According to AM05, InYB2N4 [Pmm2] (remark: doubtful: it includes the strain energy of another functional's geometry) has a formation energy of -0.45 eV/atom. At the DFT (PBEsol) level, GeBi2S4 [I-4m2] shows a formation energy of -0.27 eV/atom. According to DFT (PBEsol), YScO3 [R3c] (remark: doubtful) has a formation energy of -3.62 eV/atom. According to RPBE, ordered Hf0.5Zr0.5N [P-6m2] has a formation energy of -1.54 eV/atom.